| Formula | Space group | System | Functional | Remark | Result | lab value |
|---|---|---|---|---|---|---|
| Cd2SSe | R-3m | (11-20) face, d_slab = 6.0 Å | PBE | doubtful | electronic density of states near the Fermi level (within about 0.2 eV) 0.367 states/eV per atom | - |
| manganese ruthenium germanide (Mn2RuGe) | Ama2 | (100) face, d_slab = 4.1 Å | PBEsol | - | electronic density of states near the Fermi level (within about 0.2 eV) 1.010 states/eV per atom; near-E_F spin polarization -7.25 %; maximum atom-resolved spin moment 2.746 μ_B | - |
| L10 FeNi | P4/mmm | - | LDA | - | electronic density of states near the Fermi level (within about 0.2 eV) 0.719 states/eV per atom; average band velocity magnitude at E_F 4.047 10⁵ m/s; near-E_F spin polarization -21.56 %; maximum atom-resolved spin moment 2.434 μ_B | Fe0.5Ni0.5 (alloy, Fm-3m): ordered moment 2.54 μB (single crystal, for Fe, 300 K, disordered, neutron scattering) |
| rock-salt NbC | Fm-3m | (001) surface, 9.0 Å film | PBEsol | - | electronic density of states near the Fermi level (within about 0.2 eV) 0.411 states/eV per atom | - |
| ZnSnPAs | R3m | - | PBE | - | electronic density of states near the Fermi level (within about 0.2 eV) 0.117 states/eV per atom | - |
| zirconium tantalum carbide (ZrTaC2) | P4/mmm | - | PBEsol | - | electronic density of states near the Fermi level (within about 0.2 eV) 0.287 states/eV per atom; average band velocity magnitude at E_F 7.359 10⁵ m/s | - |
| tungsten titanium carbide (WTiC2) | R-3m | (11-20) face, d_slab = 4.6 Å | PBEsol | - | electronic density of states near the Fermi level (within about 0.2 eV) 0.501 states/eV per atom | - |
| C38-type MnAlGe | - | (100) face, d_slab = 9.6 Å | PBEsol | - | electronic density of states near the Fermi level (within about 0.2 eV) 0.570 states/eV per atom; near-E_F spin polarization -14.97 %; maximum atom-resolved spin moment 2.582 μ_B | - |
| Ru-Pt-Ni compound Ru2PtNi | P4mm | (110) face, d_slab = 3.8 Å | PBEsol | - | electronic density of states near the Fermi level (within about 0.2 eV) 1.561 states/eV per atom | - |
| Ba-Pt-Zn-Ga compound BaPtZnGa | R3m | (11-20) face, d_slab = 6.6 Å | LDA | - | electronic density of states near the Fermi level (within about 0.2 eV) 0.483 states/eV per atom | - |
| MoFe2B4 | Immm | (001) surface, 18.8 Å film | LDA (VWN) | - | electronic density of states near the Fermi level (within about 0.2 eV) 0.585 states/eV per atom; near-E_F spin polarization -49.65 %; maximum atom-resolved spin moment 1.406 μ_B | - |
| Ti-Al compound TiAl2 | - | (010) film, ca. 12 Å thick, outermost aluminum exchanged for iridium | r2SCAN | - | electronic density of states near the Fermi level (within about 0.2 eV) 0.681 states/eV per atom | - |
| MnP-type NiSi | Pnma | (001) surface, 13.8 Å film | PBEsol | - | electronic density of states near the Fermi level (within about 0.2 eV) 0.385 states/eV per atom | - |
| tantalum titanium carbide (TaTiC2) | P4/mmm | - | PBEsol | - | electronic density of states near the Fermi level (within about 0.2 eV) 0.295 states/eV per atom; average band velocity magnitude at E_F 6.981 10⁵ m/s | - |
| Sb2Te3 | Immm | (100) face, d_slab = 6.5 Å | LDA | doubtful | electronic density of states near the Fermi level (within about 0.2 eV) 0.405 states/eV per atom | - |
| CuZnAsBr | R3m | sheet, 2-layer slab | LDA | - | electronic density of states near the Fermi level (within about 0.2 eV) 0.251 states/eV per atom | - |